compound & symmetry & case & functional & result \\
\hline
WO2 & - & sheet & PBEsol & mean NN distance 2.032 angstrom; separation of the outermost nuclei along the surface normal 2.451 angstrom; a 2.807 angstrom; mean bond length between the O site and its 3 nearest neighbours 2.032 angstrom \\
orthorhombic TaPt$_2$Si$_3$ (tantalum platinum silicide) & Pmc2$_1$ & at the lattice parameters of VPt$_2$Si$_3$ & r2SCAN & mean NN distance 2.422 angstrom; mean bond length between the Ta site and its 10 nearest neighbours 2.658 angstrom \\
tetragonal HfO$_2$ (hafnium oxide) & P4$_2$/nmc & biaxially strained by -1.5% in the (001) plane, cell otherwise fixed & PBEsol & mean NN distance 2.045 angstrom; shortest bond length from O to its first coordination sphere 2.045 angstrom; maximum first-shell O–neighbour separation r$_{max}$ 2.045 angstrom \\
AuCu3-type ScIn$_3$ & - & biaxially strained by -1.5% in the (111) plane, cell otherwise fixed & r2SCAN & mean NN distance 3.132 angstrom; shortest bond length from In to its first coordination sphere 3.132 angstrom; maximum first-shell In–neighbour separation r$_{max}$ 3.164 angstrom \\